Simulation summary

* scandium rhodium germanide (ScRhGe) in Pnma: r2SCAN mean interband contribution to Im ε between 800 and 2500 nm 29.2, average 700–1350 nm optical absorption per particle volume for a small spherical nanoparticle in water 5.4 μm² per μm³, average 400–700 nm optical absorption per particle volume for a small spherical nanoparticle in water 13.6 μm² per μm³
* scandium ruthenium carbide (Sc3RuC4) in Immm: r2SCAN mean interband contribution to Im ε between 800 and 2500 nm 14.1, average 700–1350 nm optical absorption per particle volume for a small spherical nanoparticle in water 4.0 μm² per μm³, average 400–700 nm optical absorption per particle volume for a small spherical nanoparticle in water 13.2 μm² per μm³